Simulation summary

DFT-HSE06 predicts that K3TiCl6 (R-3) has a calculated bandgap energy of 2.81 eV.

DFT-r2SCAN gives Ag3AuGeSb3 (P4/mmm) a density of electronic states g(E) within roughly 0.4 eV on either side of the Fermi level of 0.475 states/eV per atom.

rMS-RPBEl predicts that a manganese dopant on a vanadium site (site 1 of 3) in TiTa2V3C3 (P3m1) (1 in 12) has a density of electronic states g(E) within roughly 0.4 eV on either side of the Fermi level of 0.558 states/eV per atom, a spin polarization near the Fermi level of -4.90 %, a total spin moment per cell of 1.931 μB and a highest spin magnetic moment among all atomic sites of 2.393 μB.

PET-OMat-S+D3(BJ) (machine-learned potential) gives a neutral Li interstitial in Mg2Cd3Se2Te3 (Cm) (30-atom cell, from the pure elements) a defect formation energy of -0.47 eV.

HSEsol gives the (11-20) surface of Ti3MoC4 (R-3m) (7.6 Å film) (remark: doubtful: it includes the strain energy of another functional's geometry) a surface energy of 3.85 J m-2.

r2SCAN+rVV10 predicts that WMo2VTe8 (P-6m2) has a lattice parameter along the a axis of 3.556 Å and a unit cell dimension c of 28.27 Å.

DFT-r2SCAN predicts that a Ti5Co7(10-10) slab (P-3m1) (12.4 Å film) (remark: doubtful) has a density of electronic states g(E) within roughly 0.2 eV on either side of the Fermi level of 1.077 states/eV per atom, a spin polarization near the Fermi level of -37.03 % and a highest spin magnetic moment among all atomic sites of 1.706 μB.

SCAN gives a free-standing 2D crystal of PbAt2 (P63mc) (2 layers) a CBM depth below vacuum of 3.95 eV.

PET-OMat-S (machine-learned potential) predicts that Mg4CuAu2Ge (C2/m) has a highest Γ-point phonon frequency of the simulation cell of 261.1 cm-1 and a mixing enthalpy with respect to R-3m Mg4Au3Ge and R-3m Mg4Cu3Ge of -2.357 meV/atom.

DFT-PBEsol predicts that a Ti2NbAl3(11-20) slab (P-3m1) (9.0 Å film) has a WF of 4.42 eV.

DFT-HSE06 gives an YAu4Zn3(10-10) slab (R-3m) (3.8 Å film) a WF of 4.21 eV.

DFT (LDA) gives YNi4ZnSn2 (R-3m) (remark: doubtful: it includes the strain energy of another functional's geometry) a formation enthalpy of -0.32 eV atom⁻¹.